DFT (PBE) run on CuInF4 (Cmmm) finished: volume = 14.6 Å³/atom
optB88-vdW run on La2Pd2GaAs (Imm2) finished: volume = 23.5 Å³/atom